DFT results

Compound, System, Theory, Remark, "log10 of the net rate per site in s⁻¹ at 150 °C, for this reaction in the absence of competing ones", "log10 of the net rate per site in s⁻¹ at 250 °C, for this reaction in the absence of competing ones", "log10 of the net rate per site in s⁻¹ at 350 °C, for this reaction in the absence of competing ones", "log10 of the net rate per site in s⁻¹ at 450 °C, for this reaction in the absence of competing ones"
pristine Cu(111), "reaction aniline → NHPh* + H* (by N-H scission), A = 0.88 nm², P = 10 Pa", transition-state theory on rev-vdW-DF2//r2SCAN+rVV10, this method missed its lab check on sticking probabilities; assumes that the H is carried off, -4.9, -4.1, -3.5, -3.0